r²SCAN predicts that an O atom (bonded to 1 In and 2 Zn; 3.62 Å from the defect) at an O vacancy holding one H (charge -1; as H on metal; the missing O was bonded to 4 Zn; nearest metals Zn at 1.7 Å, Zn at 1.8 Å, Zn at 1.9 Å, Zn at 2.1 Å and Zn at 3.2 Å) in a-In-Zn-O (cation ratio In:Zn = 1:5) (remark: such values missed their lab check; a learned potential made the glass; it may ionize in a larger cell; metals trap two of the electrons, and in HSE06 such forms are almost never as stable as charge +1) has a ¹⁷O quadrupolar coupling constant C_Q of -4.01 MHz and an asymmetry η_Q of the quadrupole coupling tensor of 0.75.
DD-RSH-CAM predicts that the point defect K(Bi) in rhombohedral Bi2Se3 (R-3m) (remark: spin-orbit coupling matters here, and is left out; this method missed its lab check) has a transition level ε(-2/0) measured from the VBM of 0.14 eV and a transition level ε(-2/0) measured down from the CBM of 0.61 eV.